| formula | system | theory | remark | calculated gap of the thin slab with its surface states (before the step) [eV] | highest occupied level of the slab (before the step, relative to vacuum) [eV] | lowest unoccupied level of the slab (before the step, relative to vacuum) [eV] | calculated gap of the thin slab with its surface states (at the transition state) [eV] | calculated gap of the thin slab with its surface states (with the products adsorbed) [eV] |
|---|---|---|---|---|---|---|---|---|
| low-quartz SiO2 (0001) surface capped with F at 9.7 atoms per nm² | etch step (*O)2SiF2 + H2O(g) → (*O)SiF2(OH) + *OH (H2O breaking the Si-O back bond), periodic slab with a lateral area of 1.44 nm² | HSE06-D3(BJ)//r2SCAN+rVV10 | one edge is a state of the slab's back | 7.75 | -10.33 | -2.58 | 7.71 | 7.68 |